Computed values

When orthorhombic GdAsTe (Pnma, orthorhombic) is calculated with r²SCAN+rVV10, the maximum magnetic moment on an individual atom is 7.05 μB, the spontaneous magnetization is 0.00 T and the FM stabilisation energy against the most favourable competing order is -6 meV per magnetic atom.
We ran DFT (r2SCAN) on the (112) tetragonal intermetallic NiIr3 surface (I4/mmm, tetragonal) (without spin polarization) and found that its E_vac − E_F is 5.42 eV.